{"compound": "In4Ga3As7", "space_group": "Cm", "system": "neutral In vacancy (site 2 of 4), 42-atom cell", "method": "r²SCAN+rVV10", "remark": "doubtful", "net spin magnetisation per cell [μ_B]": 0.911}
{"compound": "AsNb2P2Ta", "space_group": "Cm, #8", "method": "GGA-PBE", "a-axis length [Å]": 12.04, "cell parameter along the b axis [Å]": 3.385, "lattice parameter c [Å]": 10.13}
{"compound": "S4TaW", "space_group": "P1, #1", "method": "optB88-vdW", "electronic density of states near the Fermi level (within about 0.4 eV) [states/eV per atom]": 0.397}
{"compound": "AlCo2Ti", "space_group": "P4/mmm, #123", "system": "(110) surface, d_slab = 6.2 Å", "method": "GGA-PBE", "E_vac − EF [eV]": 4.54}